| compound | case | functional | remark | result |
|---|---|---|---|---|
| amorphous InGaZnO_x (In/Ga/Zn molar ratio 4/1/1) | 12 Ga atoms, defect-free, quenched sample 4 | HSE06 on r2SCAN geometries | such values missed their lab check; a learned potential made the glass | mean absolute C_Q(⁷¹Ga) (all sites) 16.5 MHz; average absolute nuclear quadrupole coupling constant (C_Q) of ⁷¹Ga for the 3 sites with 4-fold oxygen coordination 24.7 MHz; average absolute nuclear quadrupole coupling constant (C_Q) of ⁷¹Ga for the 6 sites with 5-fold oxygen coordination 12.5 MHz; average absolute nuclear quadrupole coupling constant (C_Q) of ⁷¹Ga for the 3 sites with 6-fold oxygen coordination 16.2 MHz |
| amorphous InGaZnO_x (In/Ga/Zn molar ratio 1/4/1) | 48 Ga atoms, defect-free, quenched sample 1 | LAK on r2SCAN geometries | such values missed their lab check; a learned potential made the glass | mean absolute C_Q(⁷¹Ga) (all sites) 16.1 MHz; average absolute nuclear quadrupole coupling constant (C_Q) of ⁷¹Ga for the 30 sites with 4-fold oxygen coordination 15.7 MHz; average absolute nuclear quadrupole coupling constant (C_Q) of ⁷¹Ga for the 15 sites with 5-fold oxygen coordination 17.9 MHz; average absolute nuclear quadrupole coupling constant (C_Q) of ⁷¹Ga for the 3 sites with 6-fold oxygen coordination 10.9 MHz |
| amorphous InGaZnO_x (In/Ga/Zn molar ratio 4/2/3) | 16 Ga atoms, defect-free, quenched sample 1 | LAK on r2SCAN geometries | such values missed their lab check; a learned potential made the glass | mean absolute C_Q(⁷¹Ga) (all sites) 13.9 MHz; average absolute nuclear quadrupole coupling constant (C_Q) of ⁷¹Ga for the 9 sites with 4-fold oxygen coordination 13.6 MHz; average absolute nuclear quadrupole coupling constant (C_Q) of ⁷¹Ga for the 7 sites with 5-fold oxygen coordination 14.4 MHz |
| amorphous Ga$_2$O$_3$ (a-Ga$_2$O$_3$) | 72 Ga atoms, defect-free, quenched sample 3 | HSE06 on r2SCAN geometries | such values missed their lab check; a learned potential made the glass | mean absolute C_Q(⁷¹Ga) (all sites) 17.8 MHz; average absolute nuclear quadrupole coupling constant (C_Q) of ⁷¹Ga for the 29 sites with 4-fold oxygen coordination 18.2 MHz; average absolute nuclear quadrupole coupling constant (C_Q) of ⁷¹Ga for the 40 sites with 5-fold oxygen coordination 17.6 MHz; average absolute nuclear quadrupole coupling constant (C_Q) of ⁷¹Ga for the 3 sites with 6-fold oxygen coordination 17.4 MHz |
| InGaZnO$_4$ in a low-density amorphous state at 4.75 g/cm³ | 24 Ga atoms, defect-free, quenched sample 7 | r2SCAN with semicore states | such values missed their lab check; a learned potential made the glass | mean absolute C_Q(⁷¹Ga) (all sites) 18.4 MHz; average absolute nuclear quadrupole coupling constant (C_Q) of ⁷¹Ga for the 18 sites with 4-fold oxygen coordination 19.0 MHz; average absolute nuclear quadrupole coupling constant (C_Q) of ⁷¹Ga for the 6 sites with 5-fold oxygen coordination 16.7 MHz |
| amorphous In-Ga-O with In:Ga = 3:1 | 18 Ga atoms, defect-free, quenched sample 1 | r2SCAN with semicore states | such values missed their lab check; a learned potential made the glass | mean absolute C_Q(⁷¹Ga) (all sites) 19.1 MHz; average absolute nuclear quadrupole coupling constant (C_Q) of ⁷¹Ga for the 8 sites with 4-fold oxygen coordination 22.4 MHz; average absolute nuclear quadrupole coupling constant (C_Q) of ⁷¹Ga for the 10 sites with 5-fold oxygen coordination 16.5 MHz |
| amorphous Ga-Zn-O with Ga:Zn = 1:1 | 36 Ga atoms, defect-free, quenched sample 2 | LAK on r2SCAN geometries | such values missed their lab check; a learned potential made the glass | mean absolute C_Q(⁷¹Ga) (all sites) 16.9 MHz; average absolute nuclear quadrupole coupling constant (C_Q) of ⁷¹Ga for the 27 sites with 4-fold oxygen coordination 16.0 MHz; average absolute nuclear quadrupole coupling constant (C_Q) of ⁷¹Ga for the 9 sites with 5-fold oxygen coordination 19.5 MHz |
| amorphous InGaZnO_x (In/Ga/Zn molar ratio 2/2/1) | 28 Ga atoms, defect-free, quenched sample 1 | r2SCAN with semicore states | such values missed their lab check; a learned potential made the glass | mean absolute C_Q(⁷¹Ga) (all sites) 18.2 MHz; average absolute nuclear quadrupole coupling constant (C_Q) of ⁷¹Ga for the 21 sites with 4-fold oxygen coordination 18.0 MHz; average absolute nuclear quadrupole coupling constant (C_Q) of ⁷¹Ga for the 7 sites with 5-fold oxygen coordination 19.0 MHz |
| amorphous InGaZnO_x (In/Ga/Zn molar ratio 2/1/2) | 14 Ga atoms, defect-free, quenched sample 2 | r2SCAN with semicore states | such values missed their lab check; a learned potential made the glass | mean absolute C_Q(⁷¹Ga) (all sites) 18.7 MHz; average absolute nuclear quadrupole coupling constant (C_Q) of ⁷¹Ga for the 7 sites with 4-fold oxygen coordination 16.9 MHz; average absolute nuclear quadrupole coupling constant (C_Q) of ⁷¹Ga for the 7 sites with 5-fold oxygen coordination 20.5 MHz |
| amorphous In-Ga-O with In:Ga = 1:1 | 36 Ga atoms, defect-free, quenched sample 3 | r2SCAN with semicore states | such values missed their lab check; a learned potential made the glass | mean absolute C_Q(⁷¹Ga) (all sites) 17.0 MHz; average absolute nuclear quadrupole coupling constant (C_Q) of ⁷¹Ga for the 23 sites with 4-fold oxygen coordination 16.2 MHz; average absolute nuclear quadrupole coupling constant (C_Q) of ⁷¹Ga for the 11 sites with 5-fold oxygen coordination 17.3 MHz |
| amorphous Ga-Zn-O with Ga:Zn = 2:1 | 48 Ga atoms, defect-free, quenched sample 2 | r²SCAN | such values missed their lab check; a learned potential made the glass | mean absolute C_Q(⁷¹Ga) (all sites) 16.8 MHz; average absolute nuclear quadrupole coupling constant (C_Q) of ⁷¹Ga for the 37 sites with 4-fold oxygen coordination 17.8 MHz; average absolute nuclear quadrupole coupling constant (C_Q) of ⁷¹Ga for the 10 sites with 5-fold oxygen coordination 12.9 MHz |
| amorphous InGaZnO_x (In/Ga/Zn molar ratio 1/1/4) | 12 Ga atoms, defect-free, quenched sample 1 | HSE06 on r2SCAN geometries | such values missed their lab check; a learned potential made the glass | mean absolute C_Q(⁷¹Ga) (all sites) 16.2 MHz; average absolute nuclear quadrupole coupling constant (C_Q) of ⁷¹Ga for the 11 sites with 4-fold oxygen coordination 15.7 MHz |
| amorphous InGaZnO_x (In/Ga/Zn molar ratio 10/1/1) | 6 Ga atoms, defect-free, quenched sample 2 | r2SCAN with semicore states | such values missed their lab check; a learned potential made the glass | mean absolute C_Q(⁷¹Ga) (all sites) 14.5 MHz; average absolute nuclear quadrupole coupling constant (C_Q) of ⁷¹Ga for the 3 sites with 4-fold oxygen coordination 15.0 MHz; average absolute nuclear quadrupole coupling constant (C_Q) of ⁷¹Ga for the 3 sites with 5-fold oxygen coordination 14.0 MHz |
| amorphous InGaZnO_x (In/Ga/Zn molar ratio 5/1/6) | 6 Ga atoms, defect-free, quenched sample 4 | r²SCAN | such values missed their lab check; a learned potential made the glass | mean absolute C_Q(⁷¹Ga) (all sites) 15.9 MHz; average absolute nuclear quadrupole coupling constant (C_Q) of ⁷¹Ga for the 5 sites with 4-fold oxygen coordination 17.0 MHz |
| amorphous Ga-Zn-O with Ga:Zn = 1:5 | 12 Ga atoms, defect-free, quenched sample 1 | HSE06 on r2SCAN geometries | such values missed their lab check; a learned potential made the glass | mean absolute C_Q(⁷¹Ga) (all sites) 17.7 MHz; average absolute nuclear quadrupole coupling constant (C_Q) of ⁷¹Ga for the 11 sites with 4-fold oxygen coordination 18.5 MHz |
| amorphous InGaZnO_x (In/Ga/Zn molar ratio 3/1/2) | 12 Ga atoms, defect-free, quenched sample 2 | LAK on r2SCAN geometries | such values missed their lab check; a learned potential made the glass | mean absolute C_Q(⁷¹Ga) (all sites) 17.6 MHz; average absolute nuclear quadrupole coupling constant (C_Q) of ⁷¹Ga for the 6 sites with 4-fold oxygen coordination 18.6 MHz; average absolute nuclear quadrupole coupling constant (C_Q) of ⁷¹Ga for the 5 sites with 5-fold oxygen coordination 16.1 MHz |
| amorphous In-Ga-Zn oxide (In:Ga:Zn = 2:1:3) | 12 Ga atoms, defect-free, quenched sample 1 | r2SCAN with semicore states | such values missed their lab check; a learned potential made the glass | mean absolute C_Q(⁷¹Ga) (all sites) 16.4 MHz; average absolute nuclear quadrupole coupling constant (C_Q) of ⁷¹Ga for the 6 sites with 4-fold oxygen coordination 14.7 MHz; average absolute nuclear quadrupole coupling constant (C_Q) of ⁷¹Ga for the 6 sites with 5-fold oxygen coordination 18.1 MHz |
| amorphous In-Ga oxide (In:Ga = 1:2) | 48 Ga atoms, defect-free, quenched sample 2 | r²SCAN | such values missed their lab check; a learned potential made the glass | mean absolute C_Q(⁷¹Ga) (all sites) 16.8 MHz; average absolute nuclear quadrupole coupling constant (C_Q) of ⁷¹Ga for the 29 sites with 4-fold oxygen coordination 16.9 MHz; average absolute nuclear quadrupole coupling constant (C_Q) of ⁷¹Ga for the 14 sites with 5-fold oxygen coordination 14.5 MHz; average absolute nuclear quadrupole coupling constant (C_Q) of ⁷¹Ga for the 5 sites with 6-fold oxygen coordination 22.2 MHz |
| amorphous InGaZnO_x (In/Ga/Zn molar ratio 5/1/3) | 8 Ga atoms, defect-free, quenched sample 3 | HSE06 on r2SCAN geometries | such values missed their lab check; a learned potential made the glass | mean absolute C_Q(⁷¹Ga) (all sites) 14.9 MHz; average absolute nuclear quadrupole coupling constant (C_Q) of ⁷¹Ga for the 4 sites with 4-fold oxygen coordination 12.7 MHz; average absolute nuclear quadrupole coupling constant (C_Q) of ⁷¹Ga for the 4 sites with 5-fold oxygen coordination 17.1 MHz |
| amorphous InGaZnO_x (In/Ga/Zn molar ratio 3/1/1) | 14 Ga atoms, defect-free, quenched sample 3 | HSE06 on r2SCAN geometries | such values missed their lab check; a learned potential made the glass | mean absolute C_Q(⁷¹Ga) (all sites) 17.5 MHz; average absolute nuclear quadrupole coupling constant (C_Q) of ⁷¹Ga for the 12 sites with 4-fold oxygen coordination 18.0 MHz |
| amorphous InGaZnO_x (In/Ga/Zn molar ratio 1/3/6) | 21 Ga atoms, defect-free, quenched sample 1 | HSE06 on r2SCAN geometries | such values missed their lab check; a learned potential made the glass | mean absolute C_Q(⁷¹Ga) (all sites) 19.8 MHz; average absolute nuclear quadrupole coupling constant (C_Q) of ⁷¹Ga for the 18 sites with 4-fold oxygen coordination 20.0 MHz; average absolute nuclear quadrupole coupling constant (C_Q) of ⁷¹Ga for the 3 sites with 5-fold oxygen coordination 18.3 MHz |
| amorphous InGaZnO_x (In/Ga/Zn molar ratio 1/1/2) | 18 Ga atoms, defect-free, quenched sample 4 | r²SCAN | such values missed their lab check; a learned potential made the glass | mean absolute C_Q(⁷¹Ga) (all sites) 15.2 MHz; average absolute nuclear quadrupole coupling constant (C_Q) of ⁷¹Ga for the 15 sites with 4-fold oxygen coordination 15.1 MHz; average absolute nuclear quadrupole coupling constant (C_Q) of ⁷¹Ga for the 3 sites with 5-fold oxygen coordination 15.8 MHz |
| amorphous InGaZnO_x (In/Ga/Zn molar ratio 1/3/2) | 36 Ga atoms, defect-free, quenched sample 1 | HSE06 on r2SCAN geometries | such values missed their lab check; a learned potential made the glass | mean absolute C_Q(⁷¹Ga) (all sites) 17.4 MHz; average absolute nuclear quadrupole coupling constant (C_Q) of ⁷¹Ga for the 28 sites with 4-fold oxygen coordination 17.8 MHz; average absolute nuclear quadrupole coupling constant (C_Q) of ⁷¹Ga for the 7 sites with 5-fold oxygen coordination 15.4 MHz |
| amorphous In-Ga-Zn oxide (In:Ga:Zn = 2:1:1) | 18 Ga atoms, defect-free, quenched sample 1 | r2SCAN with semicore states | such values missed their lab check; a learned potential made the glass | mean absolute C_Q(⁷¹Ga) (all sites) 17.9 MHz; average absolute nuclear quadrupole coupling constant (C_Q) of ⁷¹Ga for the 11 sites with 4-fold oxygen coordination 18.3 MHz; average absolute nuclear quadrupole coupling constant (C_Q) of ⁷¹Ga for the 6 sites with 5-fold oxygen coordination 18.7 MHz |